a T-phase (P42/nmc) Hf0.5Zr0.5O2 (100) film with 6 layers of metal ions and vacuum on both sides (clean slab, Hf and Zr on alternating planes, indexed to a 3.6 × 3.6 × 5.2 Å bulk cell) was studied in r2SCAN+rVV10 (remark: not checked against measurements; the film left that phase as it relaxed, and what it became depends on the search), where its excess stress per face along the cell's 5.18 Å edge (positive if tensile) equals -5.59 N/m, its excess stress per face perpendicular to the cell's 5.18 Å edge (positive if tensile) equals 8.59 N/m and its magnitude of the shear excess stress per face along the cell's 5.18 Å edge equals 0.05 N/m.